Computed values

1. ZrTe4 [No. 124]: r2SCAN elastic stiffness c33 66.24 GPa, elastic stiffness c44 15.20 GPa, ν (Hill average) 0.175, polycrystalline P-wave velocity 3.090 km s⁻¹, polycrystalline shear wave velocity 1.940 km s⁻¹, Debye temperature from elastic wave velocities 199.1 K
2. Nb2Pt3 [No. 139]: r2SCAN elastic stiffness c33 396.1 GPa, elastic stiffness c44 123.2 GPa, ν (Hill average) 0.308, polycrystalline P-wave velocity 4.916 km s⁻¹, polycrystalline shear wave velocity 2.589 km s⁻¹, Debye temperature from elastic wave velocities 342.1 K